Computed values

crystal & space group & case & method & remark & result & lab value \\
\hline
Mg₂CdHgTe₄ & P1, #1 & neutral point defect V_Te (next to 2 Cd and 2 Mg), 32-atom cell, from the pure elements & DFT-PBEsol & - & formation energy 2.8 eV & - \\
Cr3Si-type Mo₃Al & - & - & DFT-PBE & - & density of states within about 0.4 eV of the Fermi level 0.441 states/eV per atom & - \\
HfFeSe(110) surface & F-43m, #216 & 4.1 Å film & DFT-PBE & doubtful & ionization potential 3.6 eV & - \\
SnGeSeTe & R3m, #160 & - & AM05 & doubtful: the gap is so narrow that the bands may be inverted & hole mass (harmonic mean over directions) 0.205 m_e & - \\
InGaPSb & P3m1, #156 & - & DFT-PBEsol & - & density of states within about 0.4 eV of the Fermi level 0.184 states/eV per atom & - \\
K & Im-3m, #229 & - & DFT (r2SCAN) & - & density of states within about 0.4 eV of the Fermi level 0.721 states/eV per atom; shear modulus (Hill average) 1.37 GPa; Young's modulus (Hill average) 3.65 GPa; elastic constant C44 2.75 GPa & shear modulus = 1.3 GPa (bcc), Young's modulus = 3.52 GPa, C44 = 1.88 GPa (bcc, single crystal, 295 K, adiabatic) \\
ordered AlP₀.₅As₀.₅(11-20) surface & R3m, #160 & 6.0 Å film & HSEsol & - & calculated band gap 0.9 eV & - \\
Co₃Pd(100) surface & Imm2, #44 & 5.1 Å film & DFT-PBEsol & - & net magnetic moment 1.5 μB per atom & - \\